DFT results

A surface O atom (bonded to 2 H and Hf; donating an H bond to Cl; 0.2 Å above the adsorbate-free surface's top heavy atom) beside reacted HCl (split into Cl (on Hf) and H (on O)) on (-111)-oriented monoclinic HfO2 with a hydroxylated surface holding 2.3 terminal OH, 2.3 bridged OH and 2.3 H2O per square nanometre (surface coverage 0.76 nm⁻²) was studied in r2SCAN+rVV10 (remark: other products may be lower), where its shortest bond length O-H equals 0.97 Å, its longest bond length O-H equals 0.98 Å, its bond length O-Hf equals 2.28 Å and its hydrogen-bond length from H to its acceptor (donated to Cl) equals 2.15 Å.